{"formula": "Br2 Si1 Y2", "sg": "#164", "xc": "HSE06 hybrid DFT", "calculated band gap [eV]": 0.4}
{"formula": "(001)-oriented beta-dimolybdenum nitride surface", "xc": "the study of adsorption in HSE06 (starting from r2SCAN's structures)", "Ead of H using HSE06 [eV]": -0.35}